First-principles data

Crystal	Symmetry	System	Method	Result
CaAgSb(10-10) surface	P63mc	terminated by AgSb over 2 Ca	r2SCAN+rVV10	surface LUMO depth below the bulk conduction band minimum 0.20 eV; half the trace of the surface stress tensor (tensile positive) 0.3 N/m
Fe2O(SO4)2(11-1) surface	C2/m	terminated by O (out of OS) over O, S (out of OS) and O, from the bulk band edges	HSE06 hybrid DFT	valence band maximum below the vacuum level 10.47 eV